Calculated properties

According to transition-state theory with Eckart tunneling on PBE0-D3(BJ)//ωB97X-D3(BJ), the gas-phase protolysis WH2Cp2 + HCl → WH2CpCl + CpH (remark: the same calculation in ωB97M-V missed its lab check on rates; a far lower saddle may exist) has a log₁₀ of the second-order rate constant (cm³ molecule⁻¹ s⁻¹) in the infinite-pressure limit at 100 °C of -27.8, a log₁₀ of the second-order rate constant (cm³ molecule⁻¹ s⁻¹) in the infinite-pressure limit at 200 °C of -24.7, a log₁₀ of the second-order rate constant (cm³ molecule⁻¹ s⁻¹) in the infinite-pressure limit at 300 °C of -22.6 and a log₁₀ of the second-order rate constant (cm³ molecule⁻¹ s⁻¹) in the infinite-pressure limit at 400 °C of -21.2.

At the transition-state theory with Eckart tunneling on r²SCAN-D4//ωB97X-D3(BJ) level, the gas-phase conversion of ZrF4 to Zr(SiH3)F3 via silylation by SiH4 with release of HF (remark: not checked against measurements) shows a log₁₀ of the second-order rate constant (cm³ molecule⁻¹ s⁻¹) in the infinite-pressure limit at 100 °C of -40.3, a log₁₀ of the second-order rate constant (cm³ molecule⁻¹ s⁻¹) in the infinite-pressure limit at 200 °C of -33.6, a log₁₀ of the second-order rate constant (cm³ molecule⁻¹ s⁻¹) in the infinite-pressure limit at 300 °C of -29.5 and a log₁₀ of the second-order rate constant (cm³ molecule⁻¹ s⁻¹) in the infinite-pressure limit at 400 °C of -26.7.

At the transition-state theory with Eckart tunneling on ωB97M-V//ωB97X-D3(BJ) level, the gas-phase conversion of VOCl3 to VO(SiH3)Cl2 via silylation by Si2H6 with release of SiH3Cl (remark: not checked against measurements) shows a log₁₀ of the second-order rate constant (cm³ molecule⁻¹ s⁻¹) in the infinite-pressure limit at 100 °C of -33.7, a log₁₀ of the second-order rate constant (cm³ molecule⁻¹ s⁻¹) in the infinite-pressure limit at 200 °C of -29.7, a log₁₀ of the second-order rate constant (cm³ molecule⁻¹ s⁻¹) in the infinite-pressure limit at 300 °C of -27.0 and a log₁₀ of the second-order rate constant (cm³ molecule⁻¹ s⁻¹) in the infinite-pressure limit at 400 °C of -25.1.

According to transition-state theory with Eckart tunneling on r²SCAN-D4//ωB97X-D3(BJ), the gas-phase reaction RuO4 + SiCl(OSiH3)3 → RuO3(OSi(OSiH3)3)Cl (second reactant: a molecular model of a chloride; surface modeled: silica) (remark: not checked against measurements) has a log₁₀ of the second-order rate constant (cm³ molecule⁻¹ s⁻¹) in the infinite-pressure limit at 100 °C of -33.3, a log₁₀ of the second-order rate constant (cm³ molecule⁻¹ s⁻¹) in the infinite-pressure limit at 200 °C of -29.6, a log₁₀ of the second-order rate constant (cm³ molecule⁻¹ s⁻¹) in the infinite-pressure limit at 300 °C of -27.2 and a log₁₀ of the second-order rate constant (cm³ molecule⁻¹ s⁻¹) in the infinite-pressure limit at 400 °C of -25.4.

At the transition-state theory with Eckart tunneling on r²SCAN-D4//ωB97X-D3(BJ) level, the gas-phase silylation TiF4 + Si2Cl6 → Ti(SiCl3)F3 + SiCl3F (remark: not checked against measurements; a far lower saddle may exist; another path may be far faster) shows a log₁₀ of the second-order rate constant (cm³ molecule⁻¹ s⁻¹) in the infinite-pressure limit at 100 °C of -41.3, a log₁₀ of the second-order rate constant (cm³ molecule⁻¹ s⁻¹) in the infinite-pressure limit at 200 °C of -35.7, a log₁₀ of the second-order rate constant (cm³ molecule⁻¹ s⁻¹) in the infinite-pressure limit at 300 °C of -32.0 and a log₁₀ of the second-order rate constant (cm³ molecule⁻¹ s⁻¹) in the infinite-pressure limit at 400 °C of -29.4.

According to transition-state theory with Eckart tunneling on PBE0-D3(BJ)//ωB97X-D3(BJ), the gas-phase ligand exchange MoOCl4 + Si2H6 → MoH(O)Cl3 + SiH3SiH2Cl (remark: not checked against measurements; part of the path wasn't followed, so the barrier may be higher) has a log₁₀ of the second-order rate constant (cm³ molecule⁻¹ s⁻¹) in the infinite-pressure limit at 100 °C of -23.9, a log₁₀ of the second-order rate constant (cm³ molecule⁻¹ s⁻¹) in the infinite-pressure limit at 200 °C of -21.9, a log₁₀ of the second-order rate constant (cm³ molecule⁻¹ s⁻¹) in the infinite-pressure limit at 300 °C of -20.6 and a log₁₀ of the second-order rate constant (cm³ molecule⁻¹ s⁻¹) in the infinite-pressure limit at 400 °C of -19.6.

According to transition-state theory with Eckart tunneling on PW6B95-D3(BJ)//ωB97X-D3(BJ), the gas-phase reaction Al(CH3CH(CH3)O)(CH3)2 + SiH(OSiH3)3 → AlH(CH3CH(CH3)O)(CH3) + Si(CH3)(OSiH3)3 (second reactant: a molecular model of a hydride; surface modeled: silica) (remark: not checked against measurements) has a log₁₀ of the second-order rate constant (cm³ molecule⁻¹ s⁻¹) in the infinite-pressure limit at 100 °C of -29.0, a log₁₀ of the second-order rate constant (cm³ molecule⁻¹ s⁻¹) in the infinite-pressure limit at 200 °C of -26.6, a log₁₀ of the second-order rate constant (cm³ molecule⁻¹ s⁻¹) in the infinite-pressure limit at 300 °C of -25.0 and a log₁₀ of the second-order rate constant (cm³ molecule⁻¹ s⁻¹) in the infinite-pressure limit at 400 °C of -23.8.

At the transition-state theory with Eckart tunneling on ωB97M-V//ωB97X-D3(BJ) level, the gas-phase oxidative addition Ir(Me-amd)(CO) + NH3 → IrH(Me-amd)(NH2)(CO) (Me-amd: N,N'-dimethylacetamidinate) (remark: this method missed its lab check on rates; overstated, as the saddle lies below the reactants; may be far slower at low pressure) shows a log₁₀ of the second-order rate constant (cm³ molecule⁻¹ s⁻¹) in the infinite-pressure limit at 100 °C of -9.3, a log₁₀ of the second-order rate constant (cm³ molecule⁻¹ s⁻¹) in the infinite-pressure limit at 200 °C of -9.5, a log₁₀ of the second-order rate constant (cm³ molecule⁻¹ s⁻¹) in the infinite-pressure limit at 300 °C of -10.0 and a log₁₀ of the second-order rate constant (cm³ molecule⁻¹ s⁻¹) in the infinite-pressure limit at 400 °C of -10.4.

According to transition-state theory with Eckart tunneling on PW6B95-D3(BJ)//ωB97X-D3(BJ), the exchange reaction HfCl4(g) + SiH(CH3)3(g) → HfHCl3(g) + SiCl(CH3)3(g) (remark: not checked against measurements) has a log₁₀ of the second-order rate constant (cm³ molecule⁻¹ s⁻¹) in the infinite-pressure limit at 100 °C of -27.2, a log₁₀ of the second-order rate constant (cm³ molecule⁻¹ s⁻¹) in the infinite-pressure limit at 200 °C of -24.5, a log₁₀ of the second-order rate constant (cm³ molecule⁻¹ s⁻¹) in the infinite-pressure limit at 300 °C of -22.8 and a log₁₀ of the second-order rate constant (cm³ molecule⁻¹ s⁻¹) in the infinite-pressure limit at 400 °C of -21.6.

According to transition-state theory with Eckart tunneling on PW6B95-D3(BJ)//ωB97X-D3(BJ), the gas-phase protolysis SiH2I2 + CH3OH → SiHI2OCH3 + H2 (remark: the same calculation in ωB97M-V missed its lab check on rates) has a log₁₀ of the second-order rate constant (cm³ molecule⁻¹ s⁻¹) in the infinite-pressure limit at 100 °C of -29.9, a log₁₀ of the second-order rate constant (cm³ molecule⁻¹ s⁻¹) in the infinite-pressure limit at 200 °C of -26.7, a log₁₀ of the second-order rate constant (cm³ molecule⁻¹ s⁻¹) in the infinite-pressure limit at 300 °C of -24.6 and a log₁₀ of the second-order rate constant (cm³ molecule⁻¹ s⁻¹) in the infinite-pressure limit at 400 °C of -23.0.

According to transition-state theory with Eckart tunneling on r²SCAN-D4//ωB97X-D3(BJ), the gas-phase abstraction Ni(tmeda)Cl2 + H → Ni(tmeda)Cl + HCl (tmeda: tetramethylethylenediamine) (remark: not checked against measurements; in ωB97M-V at 300 °C it's limited by collisions, so only an upper bound; overstated, as the saddle lies below the reactants) has a log₁₀ of the second-order rate constant (cm³ molecule⁻¹ s⁻¹) in the infinite-pressure limit at 100 °C of -8.7, a log₁₀ of the second-order rate constant (cm³ molecule⁻¹ s⁻¹) in the infinite-pressure limit at 200 °C of -8.6, a log₁₀ of the second-order rate constant (cm³ molecule⁻¹ s⁻¹) in the infinite-pressure limit at 300 °C of -8.6 and a log₁₀ of the second-order rate constant (cm³ molecule⁻¹ s⁻¹) in the infinite-pressure limit at 400 °C of -8.5.

At the transition-state theory with Eckart tunneling on PW6B95-D3(BJ)//ωB97X-D3(BJ) level, the gas-phase reaction Hf(MeCp)2(CH3)2 + Si(OH)(NH2)3 → Hf(OSi(NH2)3)(MeCp)(CH3)2 + MeCpH (second reactant: a molecular model of a silanol on nitride; surface modeled: silicon nitride; MeCpH: 1-methylcyclopentadiene) (remark: not checked against measurements; part of the path wasn't followed, so the barrier may be higher) shows a log₁₀ of the second-order rate constant (cm³ molecule⁻¹ s⁻¹) in the infinite-pressure limit at 100 °C of -25.5, a log₁₀ of the second-order rate constant (cm³ molecule⁻¹ s⁻¹) in the infinite-pressure limit at 200 °C of -23.7, a log₁₀ of the second-order rate constant (cm³ molecule⁻¹ s⁻¹) in the infinite-pressure limit at 300 °C of -22.5 and a log₁₀ of the second-order rate constant (cm³ molecule⁻¹ s⁻¹) in the infinite-pressure limit at 400 °C of -21.6.

According to transition-state theory with Eckart tunneling on PW6B95-D3(BJ)//ωB97X-D3(BJ), the gas-phase reaction HfCpCl3 + Si(OH)(NH2)3 → Hf(OSi(NH2)3)CpCl2 + HCl (second reactant: a molecular model of a silanol on nitride; surface modeled: silicon nitride) (remark: not checked against measurements; another of the model's groups binds in the highest saddle, which may lie too low; overstated, as the saddle lies below the reactants) has a log₁₀ of the second-order rate constant (cm³ molecule⁻¹ s⁻¹) in the infinite-pressure limit at 100 °C of -13.2, a log₁₀ of the second-order rate constant (cm³ molecule⁻¹ s⁻¹) in the infinite-pressure limit at 200 °C of -14.2, a log₁₀ of the second-order rate constant (cm³ molecule⁻¹ s⁻¹) in the infinite-pressure limit at 300 °C of -14.8 and a log₁₀ of the second-order rate constant (cm³ molecule⁻¹ s⁻¹) in the infinite-pressure limit at 400 °C of -15.3.

At the transition-state theory with Eckart tunneling on CCSD(T)//ωB97X-D3(BJ) level, the gas-phase protolysis WOF4 + HI → WOF3I + HF (remark: the same calculation in ωB97M-V missed its lab check on rates; its basis overbinds saddles with such heavy atoms, so the barrier is probably too low) shows a log₁₀ of the second-order rate constant (cm³ molecule⁻¹ s⁻¹) in the infinite-pressure limit at 100 °C of -21.4, a log₁₀ of the second-order rate constant (cm³ molecule⁻¹ s⁻¹) in the infinite-pressure limit at 200 °C of -19.6, a log₁₀ of the second-order rate constant (cm³ molecule⁻¹ s⁻¹) in the infinite-pressure limit at 300 °C of -18.5 and a log₁₀ of the second-order rate constant (cm³ molecule⁻¹ s⁻¹) in the infinite-pressure limit at 400 °C of -17.6.

At the transition-state theory with Eckart tunneling on PBE0-D3(BJ)//ωB97X-D3(BJ) level, the abstraction reaction SiCl(CH3)3 + H → Si(CH3)3 + HCl in the gas phase shows a log₁₀ of the second-order rate constant (cm³ molecule⁻¹ s⁻¹) in the infinite-pressure limit at 100 °C of -20.8, a log₁₀ of the second-order rate constant (cm³ molecule⁻¹ s⁻¹) in the infinite-pressure limit at 200 °C of -18.7, a log₁₀ of the second-order rate constant (cm³ molecule⁻¹ s⁻¹) in the infinite-pressure limit at 300 °C of -17.3 and a log₁₀ of the second-order rate constant (cm³ molecule⁻¹ s⁻¹) in the infinite-pressure limit at 400 °C of -16.2.

According to transition-state theory with Eckart tunneling on r²SCAN-D4//ωB97X-D3(BJ), the gas-phase reaction MoOCl4 + SiF(OH)(OSiH3)2 → MoO(OSiF(OSiH3)2)Cl3 + HCl (second reactant: a molecular model of a silanol beside a fluoride; surface modeled: silica) (remark: not checked against measurements) has a log₁₀ of the second-order rate constant (cm³ molecule⁻¹ s⁻¹) in the infinite-pressure limit at 100 °C of -18.1, a log₁₀ of the second-order rate constant (cm³ molecule⁻¹ s⁻¹) in the infinite-pressure limit at 200 °C of -17.8, a log₁₀ of the second-order rate constant (cm³ molecule⁻¹ s⁻¹) in the infinite-pressure limit at 300 °C of -17.6 and a log₁₀ of the second-order rate constant (cm³ molecule⁻¹ s⁻¹) in the infinite-pressure limit at 400 °C of -17.5.

According to transition-state theory with Eckart tunneling on PW6B95-D3(BJ)//ωB97X-D3(BJ), the gas-phase conversion of Zn(C2H5)2 to Zn(C2H5)(SiH3) via silylation by SiH4 with release of C2H6 (remark: not checked against measurements) has a log₁₀ of the second-order rate constant (cm³ molecule⁻¹ s⁻¹) in the infinite-pressure limit at 100 °C of -35.1, a log₁₀ of the second-order rate constant (cm³ molecule⁻¹ s⁻¹) in the infinite-pressure limit at 200 °C of -30.5, a log₁₀ of the second-order rate constant (cm³ molecule⁻¹ s⁻¹) in the infinite-pressure limit at 300 °C of -27.4 and a log₁₀ of the second-order rate constant (cm³ molecule⁻¹ s⁻¹) in the infinite-pressure limit at 400 °C of -25.2.

At the transition-state theory with Eckart tunneling on ωB97M-V//ωB97X-D3(BJ) level, the gas-phase conversion of TiCl4 to Ti(SiH3)Cl3 via silylation by Si2H6 with release of SiH3Cl (remark: not checked against measurements) shows a log₁₀ of the second-order rate constant (cm³ molecule⁻¹ s⁻¹) in the infinite-pressure limit at 100 °C of -38.0, a log₁₀ of the second-order rate constant (cm³ molecule⁻¹ s⁻¹) in the infinite-pressure limit at 200 °C of -32.9, a log₁₀ of the second-order rate constant (cm³ molecule⁻¹ s⁻¹) in the infinite-pressure limit at 300 °C of -29.6 and a log₁₀ of the second-order rate constant (cm³ molecule⁻¹ s⁻¹) in the infinite-pressure limit at 400 °C of -27.2.

According to transition-state theory with Eckart tunneling on ωB97M-V//ωB97X-D3(BJ), the exchange reaction MoF5(g) + SiH2Cl2(g) → MoClF4(g) + SiH2ClF(g) (remark: not checked against measurements) has a log₁₀ of the second-order rate constant (cm³ molecule⁻¹ s⁻¹) in the infinite-pressure limit at 100 °C of -17.3, a log₁₀ of the second-order rate constant (cm³ molecule⁻¹ s⁻¹) in the infinite-pressure limit at 200 °C of -16.8, a log₁₀ of the second-order rate constant (cm³ molecule⁻¹ s⁻¹) in the infinite-pressure limit at 300 °C of -16.5 and a log₁₀ of the second-order rate constant (cm³ molecule⁻¹ s⁻¹) in the infinite-pressure limit at 400 °C of -16.2.

At the transition-state theory with Eckart tunneling on r²SCAN-D4//ωB97X-D3(BJ) level, the gas-phase silylation HfCl4 + SiHCl3 → Hf(SiCl3)Cl3 + HCl (remark: not checked against measurements) shows a log₁₀ of the second-order rate constant (cm³ molecule⁻¹ s⁻¹) in the infinite-pressure limit at 100 °C of -40.6, a log₁₀ of the second-order rate constant (cm³ molecule⁻¹ s⁻¹) in the infinite-pressure limit at 200 °C of -35.1, a log₁₀ of the second-order rate constant (cm³ molecule⁻¹ s⁻¹) in the infinite-pressure limit at 300 °C of -31.4 and a log₁₀ of the second-order rate constant (cm³ molecule⁻¹ s⁻¹) in the infinite-pressure limit at 400 °C of -28.8.

At the transition-state theory with Eckart tunneling on r²SCAN-D4//ωB97X-D3(BJ) level, the abstraction reaction SiCl(CH3)3 + H → SiCl(CH2)(CH3)2 + H2 in the gas phase shows a log₁₀ of the second-order rate constant (cm³ molecule⁻¹ s⁻¹) in the infinite-pressure limit at 100 °C of -11.8, a log₁₀ of the second-order rate constant (cm³ molecule⁻¹ s⁻¹) in the infinite-pressure limit at 200 °C of -11.6, a log₁₀ of the second-order rate constant (cm³ molecule⁻¹ s⁻¹) in the infinite-pressure limit at 300 °C of -11.3 and a log₁₀ of the second-order rate constant (cm³ molecule⁻¹ s⁻¹) in the infinite-pressure limit at 400 °C of -11.2.

At the transition-state theory with Eckart tunneling on r²SCAN-D4//ωB97X-D3(BJ) level, the gas-phase reaction HF + Si(CH3)(OSiH3)3 → CH4 + SiF(OSiH3)3 (second reactant: a molecular model of a methyl; surface modeled: a low-k organosilicate) (remark: not checked against measurements) shows a log₁₀ of the second-order rate constant (cm³ molecule⁻¹ s⁻¹) in the infinite-pressure limit at 100 °C of -30.9, a log₁₀ of the second-order rate constant (cm³ molecule⁻¹ s⁻¹) in the infinite-pressure limit at 200 °C of -27.2, a log₁₀ of the second-order rate constant (cm³ molecule⁻¹ s⁻¹) in the infinite-pressure limit at 300 °C of -24.8 and a log₁₀ of the second-order rate constant (cm³ molecule⁻¹ s⁻¹) in the infinite-pressure limit at 400 °C of -23.1.

According to transition-state theory with Eckart tunneling on PW6B95-D3(BJ)//ωB97X-D3(BJ), the gas-phase silylation Ru(CH3)Cp(CO)2 + SiH4 → Ru(SiH3)(CH3)(CO)2 + CpH (remark: not checked against measurements; part of the path wasn't followed, so the barrier may be higher) has a log₁₀ of the second-order rate constant (cm³ molecule⁻¹ s⁻¹) in the infinite-pressure limit at 100 °C of -36.0, a log₁₀ of the second-order rate constant (cm³ molecule⁻¹ s⁻¹) in the infinite-pressure limit at 200 °C of -31.0, a log₁₀ of the second-order rate constant (cm³ molecule⁻¹ s⁻¹) in the infinite-pressure limit at 300 °C of -27.8 and a log₁₀ of the second-order rate constant (cm³ molecule⁻¹ s⁻¹) in the infinite-pressure limit at 400 °C of -25.5.

At the transition-state theory with Eckart tunneling on CCSD(T)//ωB97X-D3(BJ) level, the gas-phase reaction SiHCl3 + HN(CH3)2 → SiHCl2N(CH3)2 + HCl (remark: the same calculation in ωB97M-V missed its lab check on rates) shows a log₁₀ of the second-order rate constant (cm³ molecule⁻¹ s⁻¹) in the infinite-pressure limit at 100 °C of -17.4, a log₁₀ of the second-order rate constant (cm³ molecule⁻¹ s⁻¹) in the infinite-pressure limit at 200 °C of -16.9, a log₁₀ of the second-order rate constant (cm³ molecule⁻¹ s⁻¹) in the infinite-pressure limit at 300 °C of -16.5 and a log₁₀ of the second-order rate constant (cm³ molecule⁻¹ s⁻¹) in the infinite-pressure limit at 400 °C of -16.2.